Y2SnC [P63/mmc], (11-20) surface, 3.6 Å film | r2SCAN | mean NN distance 2.487 Å | z_max − z_min of the slab's atomic positions 1.803 Å | shortest interatomic contact 2.263 Å